Calculated properties

1. CsRbBa2AsSb in P4mm, No. 99: r2SCAN mean atomic volume 48.8 Å³ per atom
2. La2RuCo3 in P6_3/mmc, No. 194: PBEsol (remark: without LO-TO splitting) highest phonon wavenumber at q = 0 (without LO–TO splitting) 214 1/cm
3. Hf2ZrNi4Sb4 in I-42m, No. 121, neutral native antimony interstitial, supercell size: 33 atoms: HSE06 calculated largest energy gap near the Fermi level 0.586 eV, calculated E_LUMO − E_HOMO 0.000 eV
4. CuCdAlS3 in Cm, No. 8, neutral vacant sulfur site (next to 2 Al, 1 Cd and 1 Cu), 36 atoms per supercell, pure elements as reference: r2SCAN defect formation enthalpy ΔH_f 3.90 eV
5. Mg4Au2Ag3 in P-3m1, Hg substituting for Ag (14-fold site), 1 in 12: HSE06 substitutional energy -0.07 eV
6. tetragonal Pt3Al in P4/mbm, No. 127, niobium substitutional on platinum (site 3 of 3), 1 out of 24: HSE12s density of states within about 0.4 eV of the Fermi energy 0.344 states/eV per atom
7. MoPtNi2 in I-4m2, No. 119, (100)-oriented surface, 5.4 Å thick film: SevenNet-0 (machine-learned potential) E_surf 2.28 J m⁻²
8. CaSc2Pt3 in P4/mmm, No. 123: PBEsol mean atomic volume 18.4 Å³ per atom
9. CsKSnF6 in C2, No. 5: HSE06 mean atomic volume 23.3 Å³ per atom
10. TiV3 in P4/nmm: SevenNet-l3i5 (machine-learned potential) E_f 0.04 eV per atom
11. SrAgCu2Sb2 in P-3m1, Hf substituting for Sr, 1 in 4: r2SCAN substitutional energy 1.90 eV
12. MoMn2Al in Fm-3m, No. 225, (110)-oriented surface, 8.2 Å thick film: r2SCAN (remark: doubtful) E_surf 1.95 J m⁻²